First-principles data

Q: What does r²SCAN+rVV10 give for the band of the O-H stretch of weakly hydrogen-bonded OH bonded to Si (the lower in wavenumber of 2 such; one mode per cell) at the reacting site before the step O-HfI3* + H → O-HfI2* + HI (earlier: HfI4 binds at O-H and loses I as HI) on α-cristobalite SiO2(101) slab bearing 4.9 single silanols (≡Si-OH) per square nanometer of surface (cell area 1.6 nm²) (remark: not checked against measurements)?
A: The infrared intensity (per cell, field normal to the surface) is 120 km/mol.

Task: estimate the HSE06 hybrid DFT result for the Ti_Mg-N_O associate in MgO [Fm-3m, #225] (ground-state structure at each charge state q) (remark: not checked against measurements).
Answer: relaxation volume (charge +1, Fermi level at the valence band top) 2.6 Å³, relaxation volume (charge +1, Fermi level at the conduction band bottom) 12.9 Å³, slope of the formation energy with tensile biaxial strain in the (001) plane (charge +1, Fermi level at the valence band top) -36 meV/% and slope of the formation energy with tensile strain under uniaxial stress along [110] (charge +1, Fermi level at the valence band top) -17 meV/%

Q: What does r2SCAN meta-GGA give for a Zn atom (bonded to 4 O; 3.63 Å from the defect) at an O vacancy (charge 0; the missing O was bonded to 2 Ga and 1 Zn; nearest metals Zn at 1.5 Å, Ga at 1.9 Å, Ga at 2.4 Å, Zn at 3.2 Å and Zn at 3.4 Å) in amorphous Ga-Zn oxide (Ga:Zn = 1:2) (remark: not checked against measurements; a learned potential made the glass; with the core hole its sign may differ)?
A: The initial-state Zn 1s binding-energy shift (relative to its element's mean in the defect-free film) is 0.10 eV and the initial-state Zn 1s binding-energy shift (relative to the same atom without the defect) is 0.09 eV.

Q: What does LAK on r²SCAN geometries give for Ga-site-doped GaSb (F-43m) with 5.5×10²⁰ Sn atoms per cm³ (3.12% of that sublattice) (periodic impurity array (q = 0), undoped r2SCAN+rVV10 latt. params., w/o SOC) (remark: not checked against measurements)?
A: The shift of the valence band edge on doping (aligned at the host's cores) is -0.038 eV, the spectral weight kept by the valence band edge is 100 %, the share of the valence band edge on Sn is 0.8 %, the shift of the conduction band edge on doping (aligned at the host's cores) is -0.052 eV, the spectral weight kept by the conduction band edge is 99 % and the share of the conduction band edge on Sn is 5.4 %.

Q: What does r2SCAN meta-GGA give for In at a Σ = 7 (321)[-111] symmetric tilt boundary in BCC Mo (0.93 nm² per solute atom) (remark: only its sign was checked against measurements)?
A: The Rice-Wang change in the work of separation per solute atom (negative if embrittling) (solute left where the cleavage finds it) is -1.06 eV and the change in the work of separation per area (solute left where the cleavage finds it) is -0.18 J/m².

Task: estimate the r²SCAN ΔSCF result for a Zn atom (neighbours O at 1.86, 1.88 and 1.89 Å; nearest metal Zn at 2.98 Å; 2.13 Å from the defect) at an O vacancy (charge +2; the missing O was bonded to 4 Zn; nearest metals Zn at 1.8 Å, Zn at 2.1 Å, Zn at 2.4 Å, Zn at 2.5 Å and Ga at 3.0 Å) in amorphous gallium zinc oxide with an atomic Ga:Zn ratio of 1:1 (remark: not checked against measurements; a learned potential made the glass; without the cell's charged background, about 0.2 eV higher per unit of positive charge).
Answer: core-level Zn 2p binding-energy shift (relative to its element's mean in the defect-free film) 0.38 eV

Task: estimate the rev-vdW-DF2 result for adsorbed atomic H on Si-terminated, (112)-oriented tetragonal MoSi2 predosed with I to a coverage of 6.5 × 10¹⁴ atoms/cm² (surface cell area 1.24 nm²) (remark: the surface itself rearranges; the layer rearranges into a lower form than its reference).
Answer: shortest bond from adsorbate H to surface Si 1.60 Å

Q: What does r2SCAN meta-GGA give for O bound to the W vacancy in W2C [P-31m, #162] (3 W and 1 C around the O atom, energy to form the vacancy counted, O2 gas as the O source, removed W placed in a pure W reservoir) (remark: not checked against measurements)?
A: The solution energy (without zero-point energy) is -0.46 eV and the solution energy (with zero-point energy) is -0.42 eV.

Task: estimate the r²SCAN+rVV10 result for a C atom (in CH3; bonded to 3 H, and to Ru of the surface) of reacted Hf(MeCp)2Me(OMe) (split into C13H17HfO (on O) and CH3 (on Ru)) on Ru(0001)-(2×2) with 0.25 ML of O in hcp sites (surface concentration Γ = 0.57 nm⁻²) (remark: other products may be lower).
Answer: bond length C-H 1.09 Å, bond length C-Ru (to the surface) 2.13 Å and height above the adsorbate-free surface's top heavy atom 0.9 Å

Q: What does binary-encounter-Bethe (BEB) theory on G0W0 levels//ωB97X-D3(BJ) give for gaseous Cr(C6H6) (name: (benzene)chromium) (remark: not checked against measurements)?
A: The total electron-impact ionization cross section at 50 eV is 19.6 Å², the total electron-impact ionization cross section at 70 eV is 20.3 Å², the total electron-impact ionization cross section at 100 eV is 19.6 Å², the total electron-impact ionization cross section at 200 eV is 15.6 Å², the total electron-impact ionization cross section at 500 eV is 9.35 Å² and the total electron-impact ionization cross section at 1000 eV is 5.72 Å².

Q: What does r²SCAN + T-matrix give for H_O in baddeleyite-type HfO2 (threefold-coordinated O site, +1 charge state) (remark: not checked against measurements; the defect's scattering is probably a little low; a charged defect's resonance can depend on the cell's size; the host's anharmonic force constants fit less well than usual)?
A: The lowest resonant phonon-scattering frequency (sharp or broad, from the scattering phase shifts) is 8.2 THz.

Task: estimate the HSE06 hybrid DFT result for N on Si's site near the interface of nitrided SiO2 on Si(001) (4.2 Å into the Si from interface 1) (remark: one site in one model; shallow levels aren't counted).
Answer: stable charge with the Fermi level at the VBM of Si 1 e and stable charge with the Fermi level at the CBM of Si -1 e

Task: estimate the HSE06 on r²SCAN geometries result for an In atom (with a share of the trapped electrons; neighbours O at 2.21, 2.22, 2.25 and 2.36 Å; nearest metal Zn at 2.72 Å; 1.84 Å from the defect) at an O vacancy with one H 3.8 Å away (charge -1; as H on metal; the missing O was bonded to 3 In and 1 Zn; the metals nearest to the vacant site are Zn at 1.8 Å, In at 1.8 Å, In at 2.2 Å, Zn at 2.9 Å and In at 3.2 Å) in amorphous In-Zn oxide (In:Zn = 2:1) (remark: such values missed their lab check, which had only other elements; a learned potential made the glass; it may ionize in a larger cell; metals trap two of the electrons, and in HSE06 such forms are almost never as stable as charge +1).
Answer: quadrupole coupling C_Q of ¹¹⁵In -340 MHz and field-gradient asymmetry η 0.83

Task: estimate the PBEsol on rescaled r²SCAN geometries result for an unsupported nanowire of diameter 0.82 nm with its axis along [0001], made of VSi2 [P6222, #180] (V9Si18 per period, 27 atoms in total) (remark: this method missed its lab check on elements' work functions).
Answer: work function 4.35 eV

Task: estimate the RPBE on r²SCAN+rVV10 geometries result for a shorted capacitor of polar (Pca21) Hf0.5Zr0.5O2 (001) between W(110) electrodes (8 cation planes thick, ordered alloy, bcc W strained to fit the film, single domain, polarization counted from cubic fluorite, with Si in place of all the outermost cations at its top interface, polarized away from the top interface) (remark: not checked against measurements; an interface reacted).
Answer: out-of-plane electric field in the film (negative if it opposes the polarization) 0.9 MV/cm

Task: estimate the PBEsol on r²SCAN geometries result for Mo_Ir in IrSi [Pnma, #62] (remark: not checked against measurements).
Answer: solution energy (against bulk Mo and bulk Ir) 1.37 eV